When the (110) surface plane of hafnium titanium silicide HfTiSi4 (space group F222) (4.2 Å thick film) is calculated with PBE, the vacuum work function is 3.7 eV. We ran PBEsol on neutral interstitial C (C(i)) in Zr3CN (space group R-3) (30-atom simulation cell) and found that its density of states within about 0.4 eV of the Fermi energy is 0.507 states/eV per atom. We ran r²SCAN on the (110) surface plane of B2 HfRu (space group Pm-3m) (9.1 Å thick film) and found that its density of states within about 0.2 eV of the Fermi energy is 0.557 states/eV per atom. We ran PBEsol on the (110) surface plane of B2 GaCo (4.1 Å thick film) and found that its vacuum work function is 4.8 eV. When the (100) surface plane of theta-Al2O3 (17.4 Å thick film) is calculated with PBE, the specific surface energy is 0.6 J m-2. Measurements on Al2O3 (phase not stated) find a mean surface energy of 0.905 J/m² (polycrystal). We ran PBEsol on a neutral Zr vacancy defect (v(Zr)) (next to 3 C and 3 N) in Zr3CN2 (space group P-3m1) (relative to the pure elements, supercell of 24 atoms) and found that its energy of formation is 5.8 eV. We ran HSE06@PBE on the (010) surface plane of gallium aluminum nitride GaAlN2 (space group Pmc21) (11.0 Å thick film) and found that its calculated electronic band gap is 3.3 eV. When a Se-on-F substitution (Se(F)) in L-SbOF (1 out of 8) is calculated with PBE+D3(BJ), the total spin magnetic moment of the cell is 1 μ_B and the largest on-site spin moment is 0.383 μ_B. We ran PBE on Ti2GeSi3 (space group C2) and found that its ΔE_f is -0.5 eV atom⁻¹. We ran WC on a P-on-Se substitution (P(Se)) (site 1 of 3) in cadmium zinc selenide Cd4ZnSe5 (space group I-4m2) (x_P = 20%) and found that its calculated largest energy gap near the Fermi level is 0.536 eV and its calculated highest occupied to lowest unoccupied eigenvalue gap is 0.000 eV. When a neutral Cl antisite on the Br site (Cl(Br)) in Cs2Rb2Cl3Br (space group Pmm2) (biaxially strained by +0.8% in the (100) plane (tetragonal {110}), cell of 32 atoms, relative to the elemental phases) is calculated with PBE, the energy of formation is -0.3 eV. We ran r²SCAN on a neutral S vacancy defect (v(S)) (site 5 of 8) in a sheet of bismuth iridium niobium sulfide BiIr2NbS8 (36-atom simulation cell) and found that its calculated highest occupied to lowest unoccupied eigenvalue gap is 0.049 eV. When a two-dimensional crystal of indium gallium selenide InGaSe2 (space group Cm) (1 monolayer) is calculated with SevenNet-0+D3(BJ) (machine-learned potential), the ΔE_f is -0.5 eV atom⁻¹. When a Nb-on-W substitution (Nb(W)) in iridium tungsten oxide IrWO5 (space group Amm2) (1 out of 4) is calculated with r²SCAN, the substitutional energy is -2.0 eV. We ran PBEsol on scheelite-type CaSeO4 and found that its ΔE_f is -1.7 eV atom⁻¹. Experimentally, CaSeO4 (phase not stated) has a formation enthalpy of -265.25 kcal/mol (298 K). When the (110) surface plane of rutile (TiO2) (13.0 Å thick film) is calculated with PBEsol, the specific surface energy is 0.5 J m-2. In the lab, TiO2 (rutile, P42/mnm) shows a mean surface energy of 2.2 J/m² (anhydrous surface).